cubic ordered Mg0.25Zn0.75Se in No. 215, Pt substitutional on Mg, ordered phase of the alloy / DD-RSH-CAM / nearest-neighbour distance dNN of Pt (neighbour: Se), charge -2: 2.42 Å / distance of the Pt atom from the lattice site, charge -2: 0.71 Å
rutile SnO2 in P42/mnm, Hg on Sn's site, charge -1, spin 1/2, about C2h symmetry, nucleus: O with 2 Sn at 2.03 Å and 1 Hg at 2.18 Å, 2.18 Å from the atom with the most spin, mean of 2 alike / r2SCAN on HSE06 geometries (remark: in a test radical the isotropic part was over 25% off the all-electron value) / a_iso(¹⁷O): -58.0 MHz / axial component of the ¹⁷O hyperfine tensor, (A∥ − A_iso)/2: -27.3 MHz
substrate-free ultrathin film of anatase-type TiO2 (parent space group I41/amd, (101) orientation, 6 cation layers), 2×1 cell, bare, 1 Si_Ti per 39 Å² cell, dopants in the middle layers / one-shot HSE06 on r2SCAN+rVV10 orbitals and geometries (remark: not checked against measurements; the k-mesh can miss a band edge) / E_vac − E_VBM averaged over both surfaces: 8.31 eV
the reaction acac* → CH3CCHC(CH3)O* + O* on Al/Cu-terminated η2-CuAl(001) (axes b < c < a), acac: acetylacetonate / RPBE//rev-vdW-DF2 (remark: not checked against measurements) / reaction energy E_rxn, non-interacting separate adsorbates: -0.16 eV